{"formula": "amorphous Si3N4 with 4.3 NH2 and 4.3 NH per nm²", "case": "HfCl4 adsorbed on a full inhibitor layer of benzoic acid (bound by PhCOOH + NH2* → C7H5O2* + NH3; 4.3 per nm²), less one molecule per cell,, 1.16 nm² cell", "xc": "transition-state theory on optB88-vdW//r2SCAN+rVV10", "remark": "not checked against measurements; one patch of a glass that a learned potential made; the slab has a lower form; with estimated vibrations", "Arrhenius activation energy of molecular desorption at 250 °C [eV]": 0.65, "log10 of the molecular desorption rate constant in s⁻¹ at 150 °C": 8.8, "log10 of the molecular desorption rate constant in s⁻¹ at 250 °C": 10.3, "log10 of the molecular desorption rate constant in s⁻¹ at 350 °C": 11.2}
{"formula": "Ru(0001) (clean surface)", "case": "bis(ethylcyclopentadienyl)ruthenium adsorbed on a full inhibitor layer of methanesulfonic acid (bound by MeSO3H → CH3SO3* + ½ H2; 5.7 per nm²), less one molecule per cell,, A = 1.57 nm² per cell", "xc": "transition-state theory on r2SCAN+rVV10", "remark": "not checked against measurements; with estimated vibrations", "Arrhenius activation energy of molecular desorption at 250 °C [eV]": 0.75, "log10 of the pre-exponential factor for molecular desorption in s⁻¹ at 250 °C": 18.2, "log10 of the molecular desorption rate constant in s⁻¹ at 150 °C": 9.3, "log10 of the molecular desorption rate constant in s⁻¹ at 250 °C": 11.0, "log10 of the molecular desorption rate constant in s⁻¹ at 350 °C": 12.2}
{"formula": "clean p(2×2)-reconstructed Ge(100) surface with asymmetric dimers", "case": "PH3 adsorbed, A = 1.28 nm² per cell", "xc": "transition-state theory on r2SCAN+rVV10", "Arrhenius activation energy of molecular desorption at 250 °C [eV]": 0.92, "log10 of the pre-exponential factor for molecular desorption in s⁻¹ at 250 °C": 15.3, "log10 of the molecular desorption rate constant in s⁻¹ at 150 °C": 4.3, "log10 of the molecular desorption rate constant in s⁻¹ at 250 °C": 6.5, "log10 of the molecular desorption rate constant in s⁻¹ at 350 °C": 7.9, "log10 of the molecular desorption rate constant in s⁻¹ at 450 °C": 8.9}
{"formula": "amorphous SiO2 with 4.1 OH per nm²", "case": "dichlorodimethylsilane adsorbed, 1.45 nm² cell", "xc": "transition-state theory on ωB97M-V//r2SCAN+rVV10", "remark": "not checked against measurements; one patch of a glass that a learned potential made; the slab has a lower form", "Arrhenius activation energy of molecular desorption at 250 °C [eV]": 0.71, "log10 of the molecular desorption rate constant in s⁻¹ at 150 °C": 7.8, "log10 of the molecular desorption rate constant in s⁻¹ at 250 °C": 9.4, "log10 of the molecular desorption rate constant in s⁻¹ at 350 °C": 10.5, "log10 of the molecular desorption rate constant in s⁻¹ at 450 °C": 11.3}
{"formula": "amorphous Al2O3 (7.2 OH/nm²) after the reaction O-H* + Ru(PhEt)(Et-chd) → O-Ru(PhEt)(Et-chd·H)*", "case": "H2 adsorbed, A = 1.11 nm² per cell", "xc": "transition-state theory on r2SCAN+rVV10", "remark": "not checked against measurements; one patch of a glass that a learned potential made; the slab has a lower form", "Arrhenius activation energy of molecular desorption at 250 °C [eV]": 0.02, "log10 of the pre-exponential factor for molecular desorption in s⁻¹ at 250 °C": 12.8, "log10 of the molecular desorption rate constant in s⁻¹ at 150 °C": 12.6, "log10 of the molecular desorption rate constant in s⁻¹ at 250 °C": 12.7, "log10 of the molecular desorption rate constant in s⁻¹ at 350 °C": 12.7, "log10 of the molecular desorption rate constant in s⁻¹ at 450 °C": 12.7}
{"formula": "W(110) (clean surface)", "case": "CF3COOH adsorbed, A = 1.13 nm² per cell", "xc": "transition-state theory on rev-vdW-DF2//r2SCAN+rVV10", "remark": "this method missed its lab check on desorption", "Arrhenius activation energy of molecular desorption at 250 °C [eV]": 2.11, "log10 of the molecular desorption rate constant in s⁻¹ at 150 °C": -6.4, "log10 of the molecular desorption rate constant in s⁻¹ at 250 °C": -1.6, "log10 of the molecular desorption rate constant in s⁻¹ at 350 °C": 1.7, "log10 of the molecular desorption rate constant in s⁻¹ at 450 °C": 4.0}
{"formula": "a-HfO2 with a surface OH coverage of 6.7 per nm²", "case": "pentanenitrile adsorbed, A = 1.19 nm² per cell", "xc": "transition-state theory on rev-vdW-DF2//r2SCAN+rVV10", "remark": "not checked against measurements; one patch of a glass that a learned potential made", "Arrhenius activation energy of molecular desorption at 250 °C [eV]": 0.86, "log10 of the molecular desorption rate constant in s⁻¹ at 150 °C": 7.6, "log10 of the molecular desorption rate constant in s⁻¹ at 250 °C": 9.5, "log10 of the molecular desorption rate constant in s⁻¹ at 350 °C": 10.8, "log10 of the molecular desorption rate constant in s⁻¹ at 450 °C": 11.8}
{"formula": "TiN(111), with a full layer of NH in the places of the next N", "case": "aniline adsorbed, 0.93 nm² cell", "xc": "transition-state theory on optB88-vdW//r2SCAN+rVV10", "remark": "not checked against measurements", "Arrhenius activation energy of molecular desorption at 250 °C [eV]": 0.55, "log10 of the molecular desorption rate constant in s⁻¹ at 150 °C": 9.8, "log10 of the molecular desorption rate constant in s⁻¹ at 250 °C": 11.1, "log10 of the molecular desorption rate constant in s⁻¹ at 350 °C": 11.9, "log10 of the molecular desorption rate constant in s⁻¹ at 450 °C": 12.5}
{"formula": "Mo(110) (clean surface)", "case": "MoO2Cl2 adsorbed on a full inhibitor layer of acetic acid (bound by AcOH → C2H3O* + O* + ½ H2; 3.9 per nm²), A = 1.54 nm² per cell", "xc": "transition-state theory on r2SCAN+rVV10", "remark": "not checked against measurements; with estimated vibrations", "Arrhenius activation energy of molecular desorption at 400 °C [eV]": 2.02, "log10 of the pre-exponential factor for molecular desorption in s⁻¹ at 400 °C": 18.2, "log10 of the molecular desorption rate constant in s⁻¹ at 250 °C": -1.3, "log10 of the molecular desorption rate constant in s⁻¹ at 400 °C": 3.0, "log10 of the molecular desorption rate constant in s⁻¹ at 550 °C": 5.8}
{"formula": "Co(0001) (clean surface)", "case": "tetrakis(dimethylamido)hafnium adsorbed on a full inhibitor layer of aniline (bound by aniline → C6H6N* + ½ H2; 2.0 per nm²), A = 1.47 nm² per cell", "xc": "transition-state theory on optB88-vdW//r2SCAN+rVV10", "remark": "not checked against measurements; the inhibitors move aside, over an unknown barrier; with estimated vibrations", "Arrhenius activation energy of molecular desorption at 250 °C [eV]": 1.18, "log10 of the molecular desorption rate constant in s⁻¹ at 150 °C": 5.1, "log10 of the molecular desorption rate constant in s⁻¹ at 250 °C": 7.8, "log10 of the molecular desorption rate constant in s⁻¹ at 350 °C": 9.6}
{"formula": "bare Cu(111)", "case": "bis(ethylcyclopentadienyl)ruthenium adsorbed on a full inhibitor layer of methanethiol (bound by MeSH → CH3S* + ½ H2; 6.1 per nm²), less one molecule per cell,, 1.48 nm² cell", "xc": "transition-state theory on rev-vdW-DF2//r2SCAN+rVV10", "remark": "not checked against measurements; the inhibitors move aside, over an unknown barrier; with estimated vibrations", "Arrhenius activation energy of molecular desorption at 250 °C [eV]": 0.61, "log10 of the molecular desorption rate constant in s⁻¹ at 150 °C": 10.9, "log10 of the molecular desorption rate constant in s⁻¹ at 250 °C": 12.3}
{"formula": "amorphous WO3 with 4.1 OH per nm² (a model of tungsten's native oxide)", "case": "aniline adsorbed, 1.46 nm² cell", "xc": "transition-state theory on optB88-vdW//r2SCAN+rVV10", "remark": "not checked against measurements; one patch of a glass that a learned potential made", "Arrhenius activation energy of molecular desorption at 250 °C [eV]": 1.09, "log10 of the molecular desorption rate constant in s⁻¹ at 150 °C": 4.8, "log10 of the molecular desorption rate constant in s⁻¹ at 250 °C": 7.3, "log10 of the molecular desorption rate constant in s⁻¹ at 350 °C": 8.9, "log10 of the molecular desorption rate constant in s⁻¹ at 450 °C": 10.1}
{"formula": "a-TiO2 with a surface OH coverage of 4.1 per nm²", "case": "MoCl5 adsorbed on a full inhibitor layer of trimethoxy(propyl)silane (bound by Si(nPr)(OMe)3 + H* → SiC5H13O2* + CH4O; 2.0 per nm²), less one molecule per cell,, A = 1.46 nm² per cell", "xc": "transition-state theory on optB88-vdW//r2SCAN+rVV10", "remark": "not checked against measurements; one patch of a glass that a learned potential made; with estimated vibrations", "Arrhenius activation energy of molecular desorption at 400 °C [eV]": 1.53, "log10 of the molecular desorption rate constant in s⁻¹ at 250 °C": 3.0, "log10 of the molecular desorption rate constant in s⁻¹ at 400 °C": 6.3, "log10 of the molecular desorption rate constant in s⁻¹ at 550 °C": 8.4}
{"formula": "wz-CoO(0001) with 5.7 bridging OH nm⁻², as a model of the native oxide on cobalt", "case": "aniline adsorbed, A = 1.40 nm² per cell", "xc": "transition-state theory on r2SCAN+rVV10", "remark": "not checked against measurements; includes a rearrangement of the surface", "Arrhenius activation energy of molecular desorption at 250 °C [eV]": 1.38, "log10 of the pre-exponential factor for molecular desorption in s⁻¹ at 250 °C": 18.0, "log10 of the molecular desorption rate constant in s⁻¹ at 150 °C": 1.6, "log10 of the molecular desorption rate constant in s⁻¹ at 250 °C": 4.8, "log10 of the molecular desorption rate constant in s⁻¹ at 350 °C": 6.9, "log10 of the molecular desorption rate constant in s⁻¹ at 450 °C": 8.4}